Computed values

Task: estimate the r2SCAN+rVV10 result for the band of the Mo-F stretch of F bonded to Al and Mo (the 2nd highest in wavenumber of 3 such; one mode per cell) at the reacting site after the step MoF6 → MoF5* + F* on Al(111) (clean) (1.1 nm² cell) (remark: not checked against measurements; the product may have lower forms).
Answer: infrared intensity (per cell, field normal to the surface) 0.1 km/mol

Q: What does r2SCAN+rVV10 on rev-vdW-DF2 geometries give for an ordered monolayer of the phosphonic acid C4H11O3P (R-PO(OH)2 → RPO3H* + ½ H2, R = butyl) on pristine TiC(100) (3.06 molecules per nm², 2 per cell) (remark: not checked against measurements)?
A: The reaction energy per molecule (from the uncoated surface and the gas, negative if favourable) is -2.17 eV and the work function of the uncoated surface is 4.55 eV.

Q: What does r2SCAN+rVV10 give for a surface Al atom (bonded to 5 O, and to Cl of the adsorbate; 1.7 Å below the adsorbate-free surface's top heavy atom; one of 2 alike) beside intact adsorbed HfCl4 on hydroxylated α-Al2O3(1-102), with 4.1 terminal OH and 4.1 bridging OH per nm² (coverage 0.82 per nm²) (remark: a bond of the surface opens)?
A: The shortest bond length Al-O is 1.77 Å, the longest bond length Al-O is 2.00 Å and the bond length Al-Cl (to the adsorbate) is 2.29 Å.

Q: What does r2SCAN give for the Mn-O pair (Mn on Co's site and interstitial O) in Co (Fm-3m) (108-site supercell, 3.98 Å apart, sharing 1 host neighbour, O beside 6 Co, parallel moments)?
A: The shortest O-Co distance is 1.92 Å.

Q: What does r2SCAN+rVV10//rev-vdW-DF2 give for Ir(EtCp)(cod) adsorbed on Ir(111) precovered with 3.7 CO per nm² (1.61 nm² cell, cod: 1,5-cyclooctadiene) (remark: the same calculation in rev-vdW-DF2 missed its lab check on clean surfaces)?
A: The adsorption energy (negative if bound) is -1.81 eV.

Q: What does ωB97M-V/C-PCM//B3LYP-D4 give for the Si-N bond-breaking reaction in wet etching of silicon nitride by aqueous H3PO4 plus H3O⁺ (cluster model Si(NHSiH3)2(OH)-NHSiH3) (3 further explicit waters, etchant at 1 mol/L, its parts already together, associative path) (remark: this method missed its lab check; ωB97M-V's Si-N barriers are far below those from measured etch rates)?
A: The Gibbs energy barrier at 25 °C (largest rise from the reactants or any minimum reached first) is 59.6 kJ/mol and the log10 of the Eyring rate per bond in s⁻¹ (25 °C, 1 mol/L of preassociated etchant) is 2.3.

Task: estimate the PBEsol ΔSCF on r2SCAN+rVV10 geometries result for a Cl atom (in a molecule with no bond to the surface; bonded to Si; one of 3 alike) of intact adsorbed Si(nPr)Cl3 on bare Cu(111) (coverage 1.14 per nm²) (remark: its lab check passed, but had no case like this; at best metastable, as a reacted form is lower).
Answer: core-level Cl 2p3/2 binding energy (from the Fermi level, calibrated to one measured line) 200.10 eV

Task: estimate the r2SCAN+rVV10 result for F adsorbed on clean Ag(111), coverage 20.8 nm⁻² (0.86 nm² cell) (remark: a rebuilt layer, which a real surface needn't reach).
Answer: number of broken back bonds in the cell 72

Q: What does LDA give for monoclinic P21/c HfO2 co-doped with Sc (6.25%) and Mo (3.12%) on the cation sublattice (stress-free, one quasi-random Hf29Sc2MoO64 cell) (remark: not checked against measurements)?
A: The mean optical permittivity is 5.16.

Q: What does r2SCAN give for interstitially incorporated In in amorphous Ru46W28N26 (relaxed from the largest voids, mean over sites) (remark: a learned potential made the glass)?
A: The Bader charge of In (at the easiest hop's saddle) is 0.60 e, the Bader volume of In (at the easiest hop's saddle) is 16.8 Å³, the magnetic moment of In (at the easiest hop's saddle) is 0 μB and the distance from In to its nearest atom (at the easiest hop's saddle) is 2.44 Å.

Q: What does r2SCAN give for a vacancy of W next to interstitial H in 2H-WSe2 (P63/mmc) (2H polytype, at the measured lattice, charge +1, atom: Se with 1 H at 1.49 Å and 2 W at 2.56 Å, 1.5 Å from the defect) (remark: the ground state's spin is unsure)?
A: The Bader charge of Se (ground state) is -0.15 e and the change in the Bader charge of Se (from the perfect crystal) is 0.39 e.

Q: What does rev-vdW-DF2 give for Co(CH2CHCH2)(CO)3 adsorbed on (100)-oriented, Co/Si-terminated CoSi after prior adsorption of 6.4 Cl atoms per nm² (1.56 nm² cell) (remark: the surface itself rearranges; the layer rearranges into a higher form than its reference, and a lower one may exist)?
A: The shortest bond from adsorbate Co to surface Si is 2.15 Å, the shortest bond from adsorbate Co to surface Co is 2.57 Å, the shortest bond from adsorbate C to surface Co is 1.82 Å, the shortest bond from adsorbate O to surface Si is 1.80 Å, the longest Co-C bond length within the adsorbate is 2.21 Å and the longest C-C bond length within the adsorbate is 1.45 Å.

Q: What does transition-state theory with Eckart tunneling on r2SCAN-D4//ωB97X-D3(BJ) give for the gas-phase abstraction Mo((CH3)3CN)2(N(CH3)2)2 + H → Mo((CH3)3CN)2(CH3NCH2)(N(CH3)2) + H2 (remark: not checked against measurements)?
A: The log10 of the rate constant in cm³ molecule⁻¹ s⁻¹ (100 °C, high-pressure limit) is -8.9, the log10 of the rate constant in cm³ molecule⁻¹ s⁻¹ (200 °C, high-pressure limit) is -9.2, the log10 of the rate constant in cm³ molecule⁻¹ s⁻¹ (300 °C, high-pressure limit) is -9.4 and the log10 of the rate constant in cm³ molecule⁻¹ s⁻¹ (400 °C, high-pressure limit) is -9.5.

Task: estimate the r2SCAN+rVV10 result for the reaction O-Ta(NMe2)4* → O-Ta(NMe2)2(NMeCH2)* + HNMe2 (hydrogen transfer between ligands; following O-H* + Ta(NMe2)5 → O-Ta(NMe2)4* + HNMe2; the grafted Ta is bonded to one O of the surface) on α-cristobalite SiO2(101) with a single-silanol density of 4.9 nm⁻² (1.63 nm² cell).
Answer: zero-point correction to the activation barrier -0.14 eV and zero-point correction to the reaction energy (to the separated products) -0.05 eV

Task: estimate the r2SCAN with semicore states result for a Ga atom (bonded to 5 O at 1.88 to 2.10 Å) in amorphous In-Ga oxide (In:Ga = 2:1) (defect-free, quenched sample 5) (remark: such values missed their lab check; a learned potential made the glass).
Answer: quadrupole coupling C_Q of ⁷¹Ga -18.4 MHz

Q: What does LAK on r2SCAN geometries give for MgZnO2, Pmc2₁ phase, with 6.25% of Mg replaced by Ga (1.3 × 10^21 cm^-3) (ordered alloy, periodic array of neutral dopants, at the undoped r2SCAN lattice, no spin-orbit coupling) (remark: the same calculation in HSE06 missed its lab check)?
A: The theoretical change in the band gap on doping (between the host-like band edges) is -0.117 eV.

Task: estimate the transition-state theory with Eckart tunneling on PBE0-D3(BJ)//ωB97X-D3(BJ) result for the gas-phase insertion TiBr4 + GeH2 → Ti(GeH2Br)Br3 (remark: the same calculation in ωB97M-V missed its lab check on rates; overstated, as the saddle lies below the reactants; may be far slower at low pressure).
Answer: log10 of the rate constant in cm³ molecule⁻¹ s⁻¹ (100 °C, high-pressure limit) -9.6, log10 of the rate constant in cm³ molecule⁻¹ s⁻¹ (200 °C, high-pressure limit) -9.9, log10 of the rate constant in cm³ molecule⁻¹ s⁻¹ (300 °C, high-pressure limit) -10.4 and log10 of the rate constant in cm³ molecule⁻¹ s⁻¹ (400 °C, high-pressure limit) -10.7

Q: What does r2SCAN molecular dynamics give for the recoil ejection of MgF4 from the surface of initially bare MgO(100), then modified (O replaced by 2 F: 8.5 per nm²) (kick along the outward normal to the group MgF4 as a whole with ligands that it shared with its neighbours, which has 1 Mg-O and 6 F-Mg bonds to the surface and whose Mg is outermost, 1.41 nm² cell at 0 K, one trajectory after a recoil of 11.25 eV, the departing fragment being the kicked atoms with any ligands that hung on them, less any that have broken away)?
A: The rise of the departing fragment (at 12.87 fs) is 0.57 Å, the rise of the departing fragment (at 25.16 fs) is 1.03 Å, the rise of the departing fragment (at 42.96 fs) is 1.55 Å, the rise of the departing fragment (at 65.77 fs) is 2.02 Å, the rise of the departing fragment (at 95.77 fs) is 2.50 Å and the rise of the departing fragment (at 146.77 fs) is 3.03 Å.

Task: estimate the HSE06 on r2SCAN geometries result for an O atom (bonded to 3 In and 1 Ga; to 2 In and 1 Ga without the defect; 3.14 Å from the defect) at an O vacancy holding two H (charge 0; as two H on metals; the missing O was bonded to 2 In and 2 Ga; nearest metals Ga at 2.2 Å, Ga at 2.2 Å, In at 2.3 Å, In at 2.8 Å and In at 3.4 Å) in indium gallium oxide (amorphous, 1 In per 1 Ga) (remark: such values missed their lab check; a learned potential made the glass; the sign means little, as η is near 1).
Answer: quadrupole coupling C_Q of ¹⁷O 1.00 MHz

Q: What does harmonic transition-state theory on RPBE//rev-vdW-DF2 give for Ti(CH3)Cl3* + H* → Ti(CH3)Cl2* + HCl* on Si-terminated C54-TiSi2(111) at a precoverage of 17.6 H/nm² (1.36 nm² cell) (remark: the surface itself rearranges; the layer rearranges into a higher form than its reference, and a lower one may exist; it may split as it lands; the layer has a lower arrangement that the search missed; the barrier may be far too high, as the path may not begin at the reactant's lowest pose; the search may have missed a lower arrangement of the layer; may include a further rebuilding of the surface; may be too fast, as any rise to the separated fragments isn't counted)?
A: The log10 of the forward rate constant in s⁻¹ (200 °C, per site at unit coverages) is -12.4, the log10 of the forward rate constant in s⁻¹ (300 °C, per site at unit coverages) is -7.7 and the log10 of the forward rate constant in s⁻¹ (400 °C, per site at unit coverages) is -4.4.

Q: What does r2SCAN+rVV10 give for polar orthorhombic HfO2 (space group 29) with cation-site Sc at 12.5% and compensating O vacancies on 3.12% of the O sublattice ((001) film at 0% biaxial strain, one quasi-random Hf28Sc4O62 cell, uniform polarization reversal with oxygen crossing the cation planes, through Pbcm)?
A: The volume per cation site (at the transition state) is 32.61 Å³ and the theoretical band gap (at the transition state) is 4.0 eV.

Q: What does r2SCAN ΔSCF on HSE06 geometries give for a Zr atom (bonded to 6 O at 2.03 to 2.44 Å; 2.1 Å from the defect's centre; 4.8 Å into the amorphous Hf0.5Zr0.5O2 from the other interface) at an O vacancy (charge 0; 5.6 Å into the amorphous Hf0.5Zr0.5O2 from the interface) in a stack of amorphous Hf0.5Zr0.5O2/amorphous SiO2 heterostructure (remark: atoms' shifts narrowly missed their lab check; one small model of the interface; includes a wider rearrangement of the stack)?
A: The core-level Zr 3d binding-energy shift (relative to the same atom without the defect) is -1.37 eV.

Task: estimate the ωB97M-V/SMD//B3LYP-D4 result for splitting of Si(OH)3–CH3 (a cluster mimicking low-k organosilica) at the Si–C bond by OH⁻ under aqueous conditions (6 further explicit waters, etchant at 1 mol/L, associative path) (remark: this method missed its lab check; B3LYP-D4 and ωB97M-V disagree, so the saddle may be misplaced).
Answer: Gibbs energy barrier at 25 °C (largest rise from the reactants or any minimum reached first) 137.6 kJ/mol, log10 of the Eyring rate per bond in s⁻¹ (25 °C, 1 mol/L of etchant) -11.3 and log10 of the second-order Eyring rate constant per bond in L mol⁻¹ s⁻¹ (25 °C, dilute limit) -9.1

Q: What does PBE0-D3(BJ)/SMD//B3LYP-D4 give for the aqueous-phase reaction of F⁻/NH4⁺ with the low-k OSG model cluster Si(OSiH3)2(OH)–CH3 that breaks the Si–C bond (3 further explicit waters, etchant at 1 mol/L, its parts already together, direct path with no adduct) (remark: this method missed its lab check; the change with temperature is unreliable)?
A: The log10 of the Eyring rate per bond in s⁻¹ (80 °C, 1 mol/L of preassociated etchant) is -15.2.